DFT results

At the r²SCAN level, the (001) surface plane of Ho2Al3Si2 (space group C2/m) (terminated by a half-occupied layer of Al, with Al and Ho beneath) shows a shift of the outer Al atoms toward the vacuum, relative to the slab midplane of -0.06 angstrom.